S_Co at the Σ9 (221)[11̄0] STGB in fluorite-type CoSi₂, GB solute coverage = 0.79 atoms nm⁻² / RPBE (remark: not checked against measurements; the solute's site lies off the boundary plane) / segregation energy from the same sort of site in bulk CoSi2 (negative if bound) (most stable site) 0.07 eV